## Au diffusion along the Σ5 (310)[001] symmetric tilt grain boundary in fcc Rh
RPBE results
remark: the same calculation in r2SCAN missed its lab check
diffusion barrier of the Au_RhV_Rh pair along [001]: 1.26 eV
diffusion barrier of the Au_RhV_Rh pair along [1-30]: 1.24 eV